Calculated properties

Zn at the Σ5 (210)[001] symmetric tilt grain boundary of Cu (fcc), number of solute atoms per unit GB area = 1.17 nm⁻²
functional: GGA-PBEsol
remark: the same calculation in r2SCAN missed its lab check
segregation energy from its most stable site in bulk Cu (negative if bound) (most stable site): -0.17 eV